Computed values

We ran PET-OMat-S (machine-learned potential) on a (11-20)-oriented surface of rhombohedral ScKSTe (space group R3m) (8.1 Å thick film) and found that its specific surface energy is 0.32 J m⁻². When a (11-20)-oriented surface of trigonal SnSi3C4 (space group P3m1) (6.4 Å thick film) is calculated with PET-OMat-S (machine-learned potential), the specific surface energy is 1.91 J m⁻². We ran r2SCAN on a (0 0 1)-oriented surface of monoclinic NiCoSi2 (space group P21) (8.9 Å thick film) and found that its specific surface energy is 1.38 J m⁻². We ran r2SCAN on a (0 1 0)-oriented surface of orthorhombic MoW2Nb (space group Cmm2) (6.7 Å thick film) (remark: doubtful: it includes the strain energy of another functional's geometry) and found that its specific surface energy is 3.19 J m⁻². When a (10-11)-oriented surface of rhombohedral Pt4Os (space group R-3m) (4.8 Å thick film) is calculated with MACE-MPA-0 (machine-learned potential), the specific surface energy is 1.93 J m⁻². When a (1 1 0)-oriented surface of tetragonal NbAs (space group I41md) (3.6 Å thick film) is calculated with PBEsol, the specific surface energy is 1.98 J m⁻². We ran PBEsol on a (1 0 0)-oriented surface of t-ZrO2 (21.7 Å thick film) (remark: doubtful: it includes the strain energy of another functional's geometry) and found that its specific surface energy is 1.14 J m⁻². In the lab, ZrO2 (tetragonal, P42/nmc) shows a mean surface energy of 0.9 J/m² (nanostructure, surface enthalpy, nanocrystalline samples, area from XRD crystallite size, oxide melt solution calorimetry). When the (110) surface of rock-salt TiN (space group Fm-3m) (5.9 Å film) is calculated with MEAM (force field), the specific surface energy is 2.62 J m⁻². When a (1 0 0)-oriented surface of InTe-I (12.9 Å thick film) is calculated with PBE, the specific surface energy is 0.11 J m⁻². We ran r²SCAN+D3(BJ) on a (11-20)-oriented surface of rhombohedral BeGePAs (space group R3m) (9.4 Å thick film) (remark: doubtful: it includes the strain energy of another functional's geometry) and found that its specific surface energy is 1.05 J m⁻². When a (1 0 0)-oriented surface of monoclinic Ta5ZrC6 (space group C2/m) (14.4 Å thick film) is calculated with r2SCAN (remark: doubtful: it includes the strain energy of another functional's geometry), the specific surface energy is 3.64 J m⁻². We ran PBE on a (0 0 1)-oriented surface of monoclinic CuAl (space group C2/m) (13.0 Å thick film) and found that its specific surface energy is 1.00 J m⁻². When a (11-20)-oriented surface of hexagonal PtRu (space group P-6m2) (6.9 Å thick film) is calculated with PBEsol, the specific surface energy is 2.73 J m⁻². We ran AM05 on the (11-20) surface of AlB2-type ScB2 (space group P6/mmm) (9.4 Å film) (remark: doubtful: it includes the strain energy of another functional's geometry) and found that its specific surface energy is 3.41 J m⁻². We ran PBE on the (10-11) surface of Sn4As3 (space group R-3m) (3.5 Å film) and found that its specific surface energy is 0.49 J m⁻². When a (11-20)-oriented surface of rhombohedral Ga4PAs3 (space group R3m) (10.1 Å thick film) is calculated with PBE, the specific surface energy is 0.59 J m⁻². We ran LDA on the (0001) surface of Tl3Pb (space group P63/mmc) (8.4 Å film) and found that its specific surface energy is 0.36 J m⁻². We ran PET-OMAD-S+D3(BJ) (machine-learned potential) on a (1 1 0)-oriented surface of zinc-blende MgTe (11.5 Å thick film) and found that its specific surface energy is 0.55 J m⁻². When a (0001)-oriented surface of rhombohedral Mo2As2O (space group R-3m) (18.9 Å thick film) is calculated with r2SCAN (remark: doubtful: it includes the strain energy of another functional's geometry), the specific surface energy is 0.55 J m⁻². When a (0 1 0)-oriented surface of orthorhombic AgW3 (space group Cmmm) (8.8 Å thick film) is calculated with PW91 (remark: doubtful: it includes the strain energy of another functional's geometry), the specific surface energy is 2.26 J m⁻². When a (1 0 0)-oriented surface of tetragonal Nb3B2 (space group P4/mbm) (6.2 Å thick film) is calculated with PBEsol (remark: doubtful: it includes the strain energy of another functional's geometry), the specific surface energy is 3.40 J m⁻². When a (10-10)-oriented surface of trigonal CuAuSb2 (space group P-3m1) (14.8 Å thick film) is calculated with PBEsol+D3 (remark: doubtful: it includes the strain energy of another functional's geometry), the specific surface energy is 1.04 J m⁻². We ran PW91 on a (1 1 0)-oriented surface of cubic BiInIr (space group F-43m) (11.4 Å thick film) (remark: doubtful: it includes the strain energy of another functional's geometry) and found that its specific surface energy is 0.67 J m⁻². We ran PET-OMAD-S (machine-learned potential) on a (0 1 0)-oriented surface of monoclinic ZnCd2STe2 (space group Cm) (8.8 Å thick film) and found that its specific surface energy is 0.29 J m⁻². When a (11-20)-oriented surface of rhombohedral TiWC2 (space group R-3m) (7.6 Å thick film) is calculated with PET-OMat-S (machine-learned potential), the specific surface energy is 2.63 J m⁻². We ran LDA on the (010) surface of TaMo4 (space group Fmmm) (9.1 Å film) (remark: doubtful: it includes the strain energy of another functional's geometry) and found that its specific surface energy is 3.11 J m⁻². We ran RPBE on the (110) surface of TiGeSi (space group F222) (8.5 Å film) (remark: doubtful: it includes the strain energy of another functional's geometry) and found that its specific surface energy is 1.66 J m⁻². When a (0 0 1)-oriented surface of monoclinic Al4Ni3 (space group C2/m) (9.0 Å thick film) is calculated with PBEsol, the specific surface energy is 1.63 J m⁻². When a (0 0 1)-oriented surface of rock-salt PbS (8.9 Å thick film) is calculated with LDA (remark: doubtful: it includes the strain energy of another functional's geometry), the specific surface energy is 0.39 J m⁻². When a (11-20)-oriented surface of rhombohedral Al4Ag3 (space group R3m) (5.8 Å thick film) is calculated with PBEsol, the specific surface energy is 1.05 J m⁻². We ran PBE on the (100) surface of WMoSi4 (space group Cmmm) (9.1 Å film) and found that its specific surface energy is 2.21 J m⁻². When the (11-20) surface of wurtzite InSb (space group P63mc) (7.0 Å film) is calculated with MACE-MPA-0+D3(BJ) (machine-learned potential), the specific surface energy is 0.53 J m⁻².